Sc₂InN₃ [Cmc2₁, #36] / r2SCAN meta-GGA / magnetic moment per atom 0.00 μ_B/atom
TaRhZn [P6₃/mmc, #194] / r2SCAN meta-GGA / magnetic moment per atom 0.00 μ_B/atom
Ni₃VO₅ [P2₁/m, #11] / r2SCAN+U / magnetic moment per atom 0.00 μ_B/atom
BeAl₂Sn₂N₄ [P2₁/m, #11] / r2SCAN+rVV10 / magnetic moment per atom 0.00 μ_B/atom
Ba₂CoS₃ [Pnma, #62] / r2SCAN meta-GGA / magnetic moment per atom 0.00 μ_B/atom
LuGa₃O₆ [R-3m, #166] / r2SCAN meta-GGA / magnetic moment per atom 0.00 μ_B/atom
MnGeTeO₆ [P321, #150] / HSE06+D3 / magnetic moment per atom 0.00 μ_B/atom
Mg₂MnVO₄ [I-4m2, #119] / r2SCAN+U / magnetic moment per atom 0.00 μ_B/atom
Ge₂MoO₇ [P2₁/c, #14] / r2SCAN+rVV10 / magnetic moment per atom 0.00 μ_B/atom
Ti₂SnSe₆ [P-31m, #162] / r2SCAN+rVV10 / magnetic moment per atom 0.00 μ_B/atom
Ta₂SiO₇ [Cccm, #66] / r2SCAN+rVV10 / magnetic moment per atom 0.00 μ_B/atom
Ca3RuCu2 [P21/m] / r2SCAN meta-GGA / magnetic moment per atom 0.00 μ_B/atom
BiVO4 [P21/m] / r2SCAN meta-GGA / magnetic moment per atom 0.00 μ_B/atom
Ba₂NiPdO₅ [P1, #1] / r2SCAN+U / magnetic moment per atom 0.00 μ_B/atom
Zr₃O₅Se [Pmmn, #59] / r2SCAN+rVV10 / magnetic moment per atom 0.00 μ_B/atom
Sr₂PbTiO₆ [P2₁/c, #14] / r2SCAN meta-GGA / magnetic moment per atom 0.00 μ_B/atom